{"formula": "dissociation of SiF2I* into SiFI* and F* on Si-terminated hexagonal MoSi2(10-11)", "xc": "harmonic transition-state theory on rev-vdW-DF2", "remark": "this method missed its lab check on barriers; the surface itself rearranges", "log10 of the backward rate constant in s⁻¹ (300 °C, per site at unit coverages)": 10.1}
{"formula": "reaction Ru(tmm)(CO)3* → Ru(CH2C(CH)CH2)(CO)3* + H* on Ru(0001)", "case": "tmm: trimethylenemethane", "xc": "harmonic transition-state theory on rev-vdW-DF2", "remark": "this method missed its lab check on barriers; a ligand is bound by another atom than usual", "log10 of the backward rate constant in s⁻¹ (300 °C, per site at unit coverages)": 1.8}
{"formula": "the reaction HCl* + O* → OH* + Cl* on Si-terminated C54-TiSi2(111)", "xc": "harmonic transition-state theory on r2SCAN+rVV10//rev-vdW-DF2", "remark": "the same calculation in rev-vdW-DF2 missed its lab check on barriers", "log10 of the backward rate constant in s⁻¹ (300 °C, per site at unit coverages)": 8.8}
{"formula": "Zn(C2H5)2* fragmentation step giving Zn(C2H5)* + C2H5* on an Cu(111) slab", "xc": "harmonic transition-state theory on r2SCAN+rVV10//rev-vdW-DF2", "remark": "the same calculation in rev-vdW-DF2 missed its lab check on barriers; it probably has a faster way to split; no saddle, as the path falls straight to the products; a reactant or product has no intact minimum", "log10 of the backward rate constant in s⁻¹ (300 °C, per site at unit coverages)": 9.8}
{"formula": "N2H4* dissociation to NH2NH* + H* on O/Mo(110) with 10.7 O atoms/nm²", "case": "in-plane cell area 1.12 nm²", "xc": "harmonic transition-state theory on optB88-vdW//rev-vdW-DF2", "remark": "the same calculation in rev-vdW-DF2 missed its lab check on clean surfaces' barriers; the layer rearranges into a lower form than its reference; the layer has a lower arrangement that the search missed; the barrier may be too high, as the path starts above the reactants' lowest state", "log10 of the backward rate constant in s⁻¹ (300 °C, per site at unit coverages)": -3.0}
{"formula": "the reaction CH3NH2* → CH2NH2* + H* on Al-terminated Al3Ta(110)", "xc": "harmonic transition-state theory on rev-vdW-DF2", "remark": "this method missed its lab check on barriers; a lower minimum than the products' lies just after the saddle", "log10 of the backward rate constant in s⁻¹ (300 °C, per site at unit coverages)": 2.9}
{"formula": "COH* → CO* + H* on the Si-terminated tetragonal WSi2(112) surface", "xc": "harmonic transition-state theory on RPBE//rev-vdW-DF2", "remark": "a lower minimum than the products' lies just after the saddle", "log10 of the backward rate constant in s⁻¹ (300 °C, per site at unit coverages)": 0.9}
{"formula": "reaction CN* → C* + N* on Si-terminated TiSi(210) (axes b < c < a)", "xc": "harmonic transition-state theory on RPBE//rev-vdW-DF2", "remark": "the surface itself rearranges", "log10 of the backward rate constant in s⁻¹ (300 °C, per site at unit coverages)": -0.4}
{"formula": "the reaction SiHI* → SiI* + H* on Si-terminated IrSi(011) (axes b < a < c)", "xc": "harmonic transition-state theory on rev-vdW-DF2", "remark": "this method missed its lab check on barriers; an adsorbate has partly split; the saddle has no imaginary mode on a rigid slab", "log10 of the backward rate constant in s⁻¹ (300 °C, per site at unit coverages)": 9.5}
{"formula": "reaction BC* → B* + C* on Ni/Si-terminated NiSi(111)", "xc": "harmonic transition-state theory on optB88-vdW//rev-vdW-DF2", "remark": "the same calculation in rev-vdW-DF2 missed its lab check on barriers; the surface itself rearranges", "log10 of the backward rate constant in s⁻¹ (300 °C, per site at unit coverages)": 2.8}
{"formula": "dissociation of adsorbed Cu(CH3CH(CH2)CH3) into adsorbed Cu and adsorbed CH3CH(CH2)CH3 on Al-terminated θ-CuAl2(001)", "xc": "harmonic transition-state theory on RPBE//rev-vdW-DF2", "remark": "the surface itself rearranges", "log10 of the backward rate constant in s⁻¹ (300 °C, per site at unit coverages)": 8.6}
{"formula": "Mo(NH2)Cl* dissociation to Mo(NH2)* and Cl* on the Mo/N termination of β-Mo2N(001)", "xc": "harmonic transition-state theory on RPBE//rev-vdW-DF2", "log10 of the backward rate constant in s⁻¹ (300 °C, per site at unit coverages)": 12.6}
{"formula": "the reaction Co(Me-amd)2* + H* → Co(Me-amd)* + HMe-amd* on Al/Co-terminated CoAl(110)", "case": "HMe-amd: N,N'-dimethylacetamidine, Me-amd: N,N'-dimethylacetamidinate", "xc": "harmonic transition-state theory on r2SCAN+rVV10//rev-vdW-DF2", "remark": "the same calculation in rev-vdW-DF2 missed its lab check on barriers; the energy of spin polarization is rev-vdW-DF2's; the saddle has no imaginary mode on a rigid slab; the program warned about an electronic state; may be too high, as its change with spin is borrowed; the saddle is only one stage's, and another may be higher; DFT didn't follow the whole path; the slab's lower magnetic state isn't used", "log10 of the backward rate constant in s⁻¹ (300 °C, per site at unit coverages)": -1.3}
{"formula": "*WHBr4 → *WBr4 + *H over W(110)", "xc": "harmonic transition-state theory on RPBE//rev-vdW-DF2", "remark": "only an estimate, as no saddle converged; a reactant or product has no intact minimum", "log10 of the backward rate constant in s⁻¹ (300 °C, per site at unit coverages)": 7.0}
{"formula": "elementary step NH3* + O* ⟶ NH2* + OH* on Al-terminated γ-phase TiAl(110)", "xc": "harmonic transition-state theory on r2SCAN+rVV10//rev-vdW-DF2", "remark": "the same calculation in rev-vdW-DF2 missed its lab check on barriers; the surface itself rearranges; the slab's lower magnetic state isn't used", "log10 of the backward rate constant in s⁻¹ (300 °C, per site at unit coverages)": 7.5}
{"formula": "Ti(NH3)Br3* fragmentation step giving TiBr3* + NH3* on a TiN(100) slab with an N/Ti mixed termination", "xc": "harmonic transition-state theory on RPBE//rev-vdW-DF2", "remark": "a lower minimum than the products' lies just after the saddle", "log10 of the backward rate constant in s⁻¹ (300 °C, per site at unit coverages)": 7.5}
{"formula": "CCCC* → CCC* + C* on Si-terminated NbSi2(10-12)", "xc": "harmonic transition-state theory on RPBE//rev-vdW-DF2", "remark": "the surface itself rearranges; a lower minimum than the products' lies just after the saddle", "log10 of the backward rate constant in s⁻¹ (300 °C, per site at unit coverages)": 3.2}
{"formula": "bond cleavage in NH3* to yield NH2* and H* on Ir(111) with an acetylacetonate adlayer of 3.1 ligands nm⁻²", "case": "1.61 nm² cell, acac: acetylacetonate", "xc": "harmonic transition-state theory on RPBE//rev-vdW-DF2", "remark": "the layer rearranges into a lower form than its reference; the layer has a lower arrangement that the search missed; the search may have missed a lower arrangement of the layer", "log10 of the backward rate constant in s⁻¹ (300 °C, per site at unit coverages)": 8.6}
{"formula": "the reaction H2* → 2 H* on Rh(111) precovered with 11.9 O per nm²", "case": "1.01 nm² cell", "xc": "harmonic transition-state theory on RPBE//rev-vdW-DF2", "log10 of the backward rate constant in s⁻¹ (300 °C, per site at unit coverages)": 10.2, "log10 of the reaction probability per collision from the gas (300 °C, if the layer doesn't block it)": -4.5}
{"formula": "NH3 + Cl → NH2 + HCl reaction with all species adsorbed on Al/Ir-terminated IrAl(110)", "xc": "harmonic transition-state theory on rev-vdW-DF2", "remark": "this method missed its lab check on barriers", "log10 of the backward rate constant in s⁻¹ (300 °C, per site at unit coverages)": 9.8}
{"formula": "reaction Al(dmap)I2* → Al(dmap)I* + I* on Al/Ni-terminated NiAl(110)", "case": "dmap: 1-dimethylamino-2-propoxide", "xc": "harmonic transition-state theory on optB88-vdW//rev-vdW-DF2", "remark": "the same calculation in rev-vdW-DF2 missed its lab check on barriers; the barrier may be far too high, as the path may not begin at the reactant's lowest pose; the path may not begin at the reactant's pose; no saddle was found on the path", "log10 of the backward rate constant in s⁻¹ (300 °C, per site at unit coverages)": 2.6, "log10 of the reaction probability per collision from the gas (300 °C)": 0.0}
{"formula": "Rh(CH2CHCH2)3* → Rh(CH2CHCH2)2(CH2CHCH)* + H* on Al/Rh-terminated RhAl(110)", "xc": "harmonic transition-state theory on RPBE//rev-vdW-DF2", "remark": "the barrier may be too low, as DFT didn't follow the whole path", "log10 of the backward rate constant in s⁻¹ (300 °C, per site at unit coverages)": 3.5, "log10 of the reaction probability per collision from the gas (300 °C)": -13.7}